First-principles data

Calculations on a Si vacancy near the interface of nitrided SiO2 on the polar faces of 4H-SiC (3.2 Å into the 4H-SiC from interface 1, the Si face, (0001), of 4H-SiC against nitrided SiO2, at a site bonded to 4 C) with DFT-HSE06 (remark: one site in one model; this method missed its lab check) yield an isotropic C-13 hyperfine coupling of the atom with the most spin (charge state -2) of 60.0 MHz.